Simulation summary

According to DFT-PBE, MoRu₂Al in Fm-3m, no. 225 (cell parameters taken from NbRu₂Al) has a c44 of 94.60 GPa, a VRH Poisson's ratio of 0.346, a longitudinal sound speed in the polycrystalline material of 5.765 km s⁻¹, a polycrystalline transverse sound velocity of 2.797 km s⁻¹ and a θD from elastic constants of 381.4 K.